With WC, we obtain for the magnesium cadmium mercury telluride Mg2CdHgTe4 (space group I-4, No. 82) a V/N of 34 A^3/atom.
With HSE06 hybrid DFT, we obtain for the hafnium zirconium gold nitride Hf2ZrAuN (space group P4/mmm, No. 123) an electronic DOS in a window of about ±0.4 eV centered on the Fermi energy of 0.416 states/eV per atom, a Hill-averaged shear modulus G_H of 100.1 GPa, an E_VRH of 253.5 GPa, an excess enthalpy over a mechanical mixture of Pm-3m Hf3AuN and Pm-3m Zr3AuN of -2.473 meV/atom, a Hill-averaged Poisson ratio of 0.266 and a polycrystalline P-wave velocity of 4.953 km s⁻¹.